According to r2SCAN+rVV10, a Se atom (in C3H9ClSbSeSi; bonded to Si and Sb; accepting an H bond from O) of the adsorbed product of the step O-SbCl2* + Se(SiMe3)2 → O-SbCl(Se(SiMe3))* + SiMe3Cl (earlier: SbCl3 binds at O-H and loses Cl as HCl) on (101)-oriented α-cristobalite SiO2 with a single-silanol surface concentration of 4.9 × 10¹⁴ cm⁻² (θ = 0.61 nm⁻²) (remark: the product may have lower forms) has an internuclear distance of the selenium-silicon bond of 2.33 Å, an internuclear distance of the selenium-antimony bond of 2.56 Å, a H···A contact length of the accepted hydrogen bond (D = O) of 2.72 Å and a height z (z = 0 at the top heavy atom of the adsorbate-free surface) of 2.1 Å.
According to rev-vdW-DF2, the reaction HfH(NH2)CpCl2* → HfH(NH2)Cl2* + (Cp)* on Hf/N-terminated HfN(100) has a breaking Hf-C bond distance at the TS of 2.94 Å, a magnitude of the imaginary vibrational wavenumber at the saddle point, slab kept rigid of 50 cm⁻¹, a net Bader charge of the adsorbate at the transition state of -1.32 e and a zero-point energy correction to the forward activation energy of -0.09 eV.
At the level of a mean-field microkinetic model on RPBE//rev-vdW-DF2 (worse than guessing on published processes), two-step (AB) thermal ALD of Ru on single-crystal Ru(0001), A = Ru(CH2CHCHCH2)(CO)3, B = NH3 (doses: 10 Pa for 2 s then 100 Pa for 10 s, with 5 s purges) (remark: this model missed its lab check; the precursor already loosens a ligand as it lands; the model has no sink for the precursor's carbon, so any that stays limits growth; no growth of Ru, with solid C favoured; that may be false, as this functional puts deposition too far uphill) shows a net growth per cycle (GPC) of Ru at 400 °C of 0.0054 atoms/nm².
According to r2SCAN+rVV10, the reaction Cl* + AlMe2* → AlMe2Cl (ligand's removal by a reducing agent's fragment; following AlMe2Cl → AlMe2* + Cl*; the grafted Al is bonded to four Ta of the surface) on bare Ta(110) (1.23 nm² cell) (remark: not checked against measurements; the starting surface has a lower form) has a reaction energy to the separated products of 3.29 eV.
According to r2SCAN, N on P's site next to a vacancy of P in zinc-blende InP in F-43m (charge -1) (remark: such values missed their lab check, which had only other elements; one k-point can split like atoms by about 0.3 eV) has a defect-induced change in the 2p binding energy of one phosphorus atom 5.2 Å from the center of the defect (initial-state model, relative to the perfect crystal) of -0.14 eV, a defect-induced change in the 2p binding energy of one phosphorus atom 5.3 Å from the center of the defect (initial-state model, relative to the perfect crystal) of -0.11 eV, a defect-induced change in the 2p binding energy of one phosphorus atom 5.4 Å from the center of the defect (initial-state model, relative to the perfect crystal) of -0.17 eV, an initial-state contribution to the P 2p XPS binding-energy shift from the pristine crystal, averaged over 2 atoms 5.6 Å from the defect centre of -0.33 eV, a defect-induced change in the 2p binding energy of one phosphorus atom 6.2 Å from the center of the defect (initial-state model, relative to the perfect crystal) of -0.19 eV and a defect-induced change in the 3d binding energy of one indium atom 6.2 Å from the center of the defect (initial-state model, relative to the perfect crystal) of -0.32 eV.
According to r2SCAN+rVV10, the etch step (*N)(*O)2Si(NH2) + H2O(g) → (*N)(*O)2Si(OH) + NH3(g) (H2O replacing NH2) on amorphous Si2N2O terminated with 1.7 NH2, 3.4 OH and 3.4 NH groups per nm² (central Si with r(Si–O) = 1.63, 1.64 Å and r(Si–N) = 1.71, 1.72 Å before reaction, scissile bond 1.71 Å, A_cell = 1.18 nm²) (remark: its edge-sharing tetrahedra may be unusually reactive; one patch of a glass that a learned potential made; one site of one small amorphous model; the surface is metastable, as it has a lower form) has a ZPE(separated products) − ZPE(separated reactants) of 0.04 eV.
At the RPBE level, the Σ5 (210)[001] symmetric tilt grain boundary in L12 Al3Sc (pulled along its normal at 0 K with the lateral lattice held, 56-site bicrystal 4.1 Å across at its narrowest with boundaries 13 Å apart, 450 eV cutoff, strain counted from the clean bicrystal's length, tension positive) shows a σ_nn(ε = 16.5%) of 11.4 GPa and a σ_nn(ε = 17.25%) of 11.4 GPa.
According to RPBE//r2SCAN+rVV10, the etch step (*Si)Si(OH)3 + H2O2(g) → *Si(OH) + Si(OH)4(g) (H2O2 breaking the last Si-Si back bond; once the site has reacted with 2 H2O) on H-terminated Si(110) (one H per surface Si atom) (supercell cross-section 1.25 nm²) (remark: r2SCAN+rVV10 missed its lab check on barriers; a lower path may exist) has an activation barrier relative to the adsorbed reactants of 1.38 eV and a saddle-point energy relative to the separated-reactant asymptote of 1.22 eV.
At the r2SCAN+rVV10 level, a free-standing (111) film of 6 cation layers cut from monoclinic (P21/c) ZrO2 (bare, doped with 1 Ge for Zr per 49 Å² cell, dopants in the second cation layer) (remark: this method missed its lab check) shows a segregation energy of germanium relative to the middle of the film, negative if favourable of -0.377 eV per Ge.
At the rev-vdW-DF2 level, AlH3I* dissociating to AlH3* + I* on Al/Cu-terminated θ-CuAl2(101) shows a breaking Al-I bond distance at the TS of 3.23 Å, a magnitude of the imaginary vibrational wavenumber at the saddle point, slab kept rigid of 59 cm⁻¹, a net Bader charge of the adsorbate at the transition state of -0.76 e and a zero-point energy correction to the forward activation energy of 0.02 eV.
At the r2SCAN+rVV10 level, the ligand transfer F* + Hacac → acac* + HF, which hands acac to a top Sr atom (originally bonded to 7 F) on SrF2(111) (1.29 nm² cell) shows a zero-point vibrational energy correction to the adsorption energy before reaction of 0.05 eV and a ΔE_ZPE for the reaction, from isolated reactants to isolated products of -0.06 eV.
At the PBE0-D3(BJ)//ωB97X-D3(BJ) level, the gas-phase dissociative electron attachment e⁻ + Zr(NHMe)(NMe2)3 → Zr(NMe2)3 + NHMe⁻ (remark: not checked against measurements) shows a minimum energy thermochemically required for the reaction at 0 K of 3.57 eV.
According to r2SCAN on HSE06 geometries, the S(C)-S(C) associate in carbon in Fd-3m (charge -1, spin 1/2, about Cs symmetry, nucleus: C with 3 C at 1.52 to 1.55 Å and 1 S at 2.10 Å, 2.1 Å from the atom with the most spin) (remark: in a test radical the isotropic part was over 25% off the all-electron value) has a ¹³C Fermi contact term a of 84.0 MHz and a dipolar part of the ¹³C hyperfine interaction, (A∥ − A_iso)/2 of 12.7 MHz.
At the r2SCAN level, the Be(Ga)-P(N) associate in wurtzite gallium nitride (charge 0, Cs symmetry, local vibrational mode: the highest of 6, mainly a stretch of P-Be, in a phonon gap) shows a KE(defect Be)/KE(mode) of 0.47, a fraction of the mode's kinetic energy on an N atom 1.74 Å from the defect's Be (larger fraction of 2 such atoms) of 0.11, a kinetic energy distribution (KED) fraction for the more weakly contributing of 2 N atoms located 1.74 Å from the defect Be of 0.08, a normalized kinetic energy distribution (KED) weight in the mode for a neighboring N atom 1.73 Å away from the defect's Be of 0.07, a fractional contribution to the mode kinetic energy from a P neighbour 2.22 Å away from the Be of the defect of 0.07 and a tilt of the defect Be atom's oscillation direction away from the c-axis of 69 deg.
At the r2SCAN on rescaled RPBE geometries level, S bound to a monovacancy in cobalt in P63/mmc (ferromagnetic, equilibrium vacancy concentration, p(S2) = 1 bar, assuming no compound formation) (remark: not checked against measurements; this functional tends to overestimate metals' moments) shows a log10 of the equilibrium concentration of dissolved S in atoms per host atom at 100 °C of -2.0, a log10 of the equilibrium concentration of dissolved S in atoms per host atom at 400 °C of -2.5 and a log10 of the equilibrium concentration of dissolved S in atoms per host atom at 800 °C of -2.7.
According to r2SCAN-D4/SMD//B3LYP-D4, the aqueous cleavage of the Ge-Ge bond of Ge(OGeH3)3-GeH3 (a cluster model of germanium under its native oxide) by HF (microsolvated by 3 extra waters, 1 mol/L etchant, associative route) (remark: this method missed its lab check) has a free energy of the product complex with respect to the isolated reactants at 25 °C of 12.3 kJ mol⁻¹.
At the level of a mean-field microkinetic model on r2SCAN+rVV10//rev-vdW-DF2 (worse than guessing on published processes), thermal atomic layer deposition of Rh on Rh(211) using (MeCp)Rh(chd) followed by H2 (doses: 10 Pa for 2 s then 100 Pa for 10 s, with 5 s purges, chd: 1,3-cyclohexadiene) (remark: this model missed its lab check; every site acts as a step edge in the model; the precursor already loosens a ligand as it lands; the model has no sink for the precursor's carbon, so any that stays limits growth; the slab's lower magnetic state isn't used; the window has gaps) shows a lowest deposition temperature within the ALD window, scanned from 50 to 400 °C of 125 °C.
At the PBEsol on HSE06 geometries level, the Zr(Al)-V(Al) associate in w-aluminum nitride (charge +1, spin 3/2, about Cs symmetry, nucleus: Al with 4 N at 1.87 to 1.88 Å, 1.87 Å from the atom with the most spin, mean of 2 alike) (remark: the ground state is unsure) shows an atomic spin population (Voronoi partitioning) of 0.002 electrons.
At the r2SCAN ΔSCF on r2SCAN+rVV10 geometries level, a surface Pd atom (bonded to 9 Pd, and to C of the adsorbate; 0.2 Å above the adsorbate-free surface's top heavy atom) beside the adsorbed product of the step AlMe3 → AlMe2* + Me* on clean Pd(111) surface (θ = 0.95 nm⁻²) (remark: its lab check passed, but had no case like this; the product may have lower forms) shows a binding energy of the Pd 3d5/2 photoemission line (zero at the Fermi level, calibrated using one measured line) of 335.89 eV, a Pd 3d5/2 core-level shift with respect to the substrate line of 0.80 eV, an initial-state contribution to the Pd 3d5/2 core-level shift relative to the substrate peak of 0.31 eV and a final-state contribution to the Pd 3d5/2 core-level shift relative to the substrate peak of 0.49 eV.
At the r2SCAN on r2SCAN+rVV10 geometries level, the reaction Ge-Se + H2 → Ge-H + H-Se of one molecule with one Ge-Se bond in amorphous GeSe (at the bond with the lowest transition state found) (remark: barely checked against measurements; a learned potential made the glass; probably about 0.2 eV too low, to judge by coupled cluster on molecules; a higher saddle may lie on the way) shows an activation energy relative to the molecule's lowest-energy state next to the bond of 0.82 eV.
According to ωB97M-V/C-PCM//B3LYP-D4, the aqueous reaction in which HF breaks the Ge-Ge bond of the Ge model cluster GeH2(GeH3)-GeH3 (1 extra explicit H2O, etchant concentration 1 mol/L, direct, adduct-free) (remark: this method missed its lab check; ωB97M-V's barriers for Ge and SiGe are far above those from measured etch rates) has a ΔG‡ at 25 °C (maximum rise in G from the reactants or any prior minimum) of 226.5 kJ mol⁻¹ and a log10 of the Eyring rate constant per bond (s⁻¹) at 25 °C and 1 M etchant of -26.9.
According to ωB97M-V/SMD//B3LYP-D4, the Si–Si oxidation reaction between the HO2⁻ anion and the Si(OH)3–Si(SiH3)3 molecular cluster model of silicon in water (stepwise oxidation mechanism, 3 additional explicit waters, etchant concentration 1 mol/L) (remark: this method missed its lab check) has a Gibbs free energy of association of the separated reactants into the reactant complex at 25 °C of -22.8 kJ mol⁻¹, a ΔG‡(TS1) vs. separated reactants (Si–O formation + H transfer, 25 °C) of 17.8 kJ mol⁻¹, a Gibbs energy of the addition intermediate at 25 °C measured from the isolated reactants of -5.0 kJ mol⁻¹, a G(TS2) − G(separated reactants) for Si–O bond making, Si–Si and O–O bond breaking and H transfer at 25 °C of 10.9 kJ mol⁻¹ and a free energy of the product complex with respect to the isolated reactants at 25 °C of -522.8 kJ mol⁻¹.
According to LDA on r2SCAN+rVV10 geometries, a free-standing (110) film of 12 cation layers cut from tetragonal (P42/nmc) Hf0.5Zr0.5O2 (indexed on a 3.6 × 3.6 × 5.2 Å cell, Hf and Zr in alternate planes, bare) (remark: not checked against measurements; it may have no barrier to the lower form; only metastable) has an absolute electrostatic potential energy difference between the vacuum regions on either side of the slab of 0.01 eV.
According to r2SCAN + T-matrix and Boltzmann transport, a Mn(Zn) center in wurtzite zinc oxide (q = +1, 4 unpaired e⁻, directional avg., excl. free-carrier scattering) (remark: this method missed its lab check on dopants that give free carriers; the defect's scattering is probably a little low; leaves out scattering by the defect's spin or reorientation) has a lattice thermal conductivity κ_L (300 K, 1e17 defects/cm³) of 48.1 W/m-K, a lattice thermal conductivity κ_L (300 K, 1e18 defects/cm³) of 47.9 W/m-K, a κ_L at 300 K with 1 × 10¹⁹ defects/cm³ of 46.2 W/m-K, a phonon thermal conductivity at 300 K and a defect density of 1 × 10²⁰ cm⁻³ of 36.3 W/m-K and a phonon thermal conductivity at 300 K and a defect density of 1 × 10²¹ cm⁻³ of 16.8 W/m-K.
At the rev-vdW-DF2 level, N_ad on Ti5Si3(0001) (mixed Si/Ti termination) (nitrogen overlayer of 4.2 atoms/nm² (2 per cell), most loosely bound atom at its most stable binding site, others left adsorbed) (remark: metastable, as a structure with one of the layer's atoms under the surface lies lower) shows a vibrational wavenumber of N in the frozen host (lowest of its three modes) of 255 cm⁻¹, a second lowest of the three N normal-mode frequencies in a rigid host of 330 cm⁻¹ and a N vibrational frequency (highest of three modes, frozen lattice) of 774 cm⁻¹.
At the RPBE level, a single Zr adatom on bare RuAl(110) (remark: the same calculation in r2SCAN+rVV10 missed its lab check on metal adatoms) shows an adatom adsorption energy E_ads (gas-phase atom as zero, negative if bound) of -6.214 eV.
At the r2SCAN-D4/SMD//B3LYP-D4 level, Si–N bond cleavage by aqueous H2F3⁻ in the silicon nitride cluster model Si(NH2)2(OH)-NH2 (microsolvated by 3 extra waters, 1 mol/L etchant, associative route) (remark: this method missed its lab check; ωB97M-V's Si-N barriers are far below those from measured etch rates) shows a ΔG‡ at 25 °C (maximum rise in G from the reactants or any prior on- or off-path minimum) of 30.2 kJ mol⁻¹ and a log10 of the Eyring rate constant per bond (s⁻¹) at 25 °C and 1 M etchant of 7.5.
According to HSE06 + transition-state theory with a kT/h prefactor, an O vacancy near the interface of Al2O3 on Si(001) (2.8 Å into the amorphous Al2O3 from interface 1, the upper (001) face of Si against Al2O3, total charge 0, reaction: the O vacancy + H2 → 2 H on its cations) (remark: one path at one site in one model; not checked against measurements) has a log10 of the ZPE-corrected forward rate constant in s⁻¹ at 125 °C of 3.5, a log10 of the ZPE-corrected forward rate constant in s⁻¹ at 400 °C of 7.6, a log10 of the backward rate constant in s⁻¹, including ZPE correction, at 125 °C of -9.9 and a log10 of the backward rate constant in s⁻¹, including ZPE correction, at 400 °C of -0.3.
At the RPBE on r2SCAN geometries level, substitutional platinum on an niobium site in a-NbN (mean of the per-site values) (remark: not checked against measurements; a learned potential made the glass; some hops don't start from their lowest state; some hops end in hardly any well; sites were chosen for an easy hop of the host's atom) shows a migration barrier into a neighboring Nb vacancy of 0.77 eV.
According to r2SCAN, an In DB (neighbors: 2 P, 1 O) near the HfO2/InP(001) interface (In-terminated InP) (1.0 Å deep in InP, measured from interface 2, its cation-terminated (001) bottom face adjoining HfO2) (remark: one site in one model; one charge is only metastable; the carrier is trapped on other atoms nearby; the same calculation in HSE06 failed its lab check on Si and SiC) has a +1/-1 trap level above the InP valence band edge of 1.54 eV.
According to r2SCAN, substitutional palladium on an tantalum site in a-Ta4N (mean of the per-site values) (remark: not checked against measurements; a learned potential made the glass; sites were chosen for an easy hop of the host's atom) has a binding energy to a neighboring Ta vacancy (positive = attractive) of 0.02 eV, a migration barrier into a neighboring Ta vacancy of 0.94 eV and an activation energy of the vacancy hop relative to that of Ta itself (difference in barriers minus vacancy binding) of 0.01 eV.
At the HSE06 on r2SCAN geometries level, an interstitial Rh atom in densified a-SiO2 (charge state q = -1, electron chemical potential at midgap, average over the cells' most stable sites) (remark: not checked against measurements; the glass is a bond-switching model) shows an E_sol (ref. free Rh atom) of 0.79 eV.